Calculated properties

| compound | space group | theory | enthalpy of formation [eV atom⁻¹] |
|---|---|---|---|
| RhRuSr2Si2 | P-4m2 | SevenNet-0 (machine-learned potential) | -0.7 |